Q: What does LDA give for ordered Sn0.25Ge0.3125Si0.4375 (space group Cm)?
A: The density of states N(E) averaged over approximately EF ± 0.4 eV is 0.070 states/eV per atom.